First-principles data

[r²SCAN on HSE06 geometries] corundum (aluminum oxide), Ag-for-Al substitution (Ag_Al), charge -1, spin 1/2, about C1 symmetry, nucleus: Ag with 6 O at 2.02 to 2.31 Å, part of the defect and with the most spin (remark: transition-metal guests' couplings missed their lab check; the orbital term is left out, and may be large): ¹⁰⁷Ag isotropic hyperfine parameter A_iso = 86.0 MHz, b(¹⁰⁷Ag) (A∥ = a + 2b) = -32.8 MHz